At the r2SCAN+rVV10 level, Pnma LaRhO3(001) on Cmc21 BaMgF4(010) shows a work of separation of 1.06 J/m², a shortest distance across of 2.49 Å and an interface dipole of -0.0673 eV.
According to r2SCAN+rVV10, GeS/Bi2Te2Se bilayer has a binding energy of 17.1 meV/Å², a spacing of 3.38 Å and an interface dipole of 0.0201 eV.
At the r2SCAN+rVV10 with HSE06 band edges level, the monoclinic AlGa3N4(010) [wurtzite (11-20)]/hexagonal AlN(11-20) heterojunction shows a valence offset (film less substrate) of 0.598 eV and a conduction offset (film less substrate) of -1.31 eV.
According to r2SCAN+rVV10, hexagonal WN(0001)/tetragonal MgF2(100) (remark: this method failed a lab check: work of separation) has a work of separation of 0.723 J/m².
According to r2SCAN+rVV10, P4/mmm BaNb4O6(001) on Fm-3m Cu(111), fit 2 has a work of separation of 1.37 J/m², a shortest distance across of 2.23 Å and a contact potential of -1.54 eV.
At the r2SCAN+rVV10 level, tetragonal InGaAs2(100) [zincblende (110)]/tetragonal AgInS2(101) shows a work of separation of 0.727 J/m², a shortest distance across of 2.29 Å and an interface dipole of -0.665 eV.
At the r2SCAN+rVV10 with HSE06 band edges level, the hexagonal BeO(10-10)/cubic Si(100) heterojunction shows a valence offset (film less substrate) of -4.73 eV and a conduction offset (film less substrate) of 3.74 eV.
According to r2SCAN+rVV10, Pt(001) on Ca-ended CaSnO3(010) (orthorhombic perovskite structure) (remark: this method failed a lab check: a work of adhesion's change between two substrates) has a work of separation of 1.44 J/m², a work of adhesion (at most twice the metal's surface energy) of 1.44 J/m² and a contact angle of 115 degrees.
According to r2SCAN+rVV10, fcc Pt(100)/cubic PbSe(100) has a shortest distance across of 2.48 Å and an interface dipole of 1.76 eV.
According to r2SCAN+rVV10 with HSE06 band edges, the rhombohedral KLaTe2(11-20)/tetragonal Bi2O2Se(103) heterojunction has a valence offset (film less substrate) of 0.369 eV and a conduction offset (film less substrate) of 1.38 eV.
At the r2SCAN+rVV10 with HSE06 band edges level, the cubic SrSe(100)/orthorhombic Zn2SnO4(001) [spinel (100)] heterojunction shows a valence offset (film less substrate) of 1.66 eV and a conduction offset (film less substrate) of 1.78 eV.
According to r2SCAN+rVV10, monolayer phosphorene on W(110) (remark: the sheet didn't stay whole) has a unrelaxed work of separation of 4.63 J/m², a spacing of 2.03 Å, a work function of the contact of 4.96 eV and a change of vacuum level on adding the sheet of -0.583 eV.
At the r2SCAN+rVV10 level, fcc Pt(111)/pyrochlore Bi2Ru2O7(110), lattice match 2 shows a work of separation of 2.09 J/m², a shortest distance across of 2.04 Å and a contact potential of 1.45 eV.
According to r2SCAN+rVV10 with HSE06 band edges, the tetragonal K2HgO2(001)/cubic ZnSe(110) heterojunction has a valence offset (film less substrate) of 1.83 eV and a conduction offset (film less substrate) of 2.77 eV.
According to r2SCAN+rVV10, I41md NbAs(101) on Fm-3m BaS(100), fit 2 (remark: this method failed a lab check: work of separation) has a work of separation of 0.808 J/m².
According to r2SCAN with HSE06 band edges, PtSi/AlGaSb2(110) (remark: this method failed a lab check: a barrier's change between two contacts on one III–V crystal; this method failed a lab check: a barrier's change between two nitrides or other such compounds on Si or Ge) has an electron barrier of 0.429 eV and a hole barrier of 0.419 eV.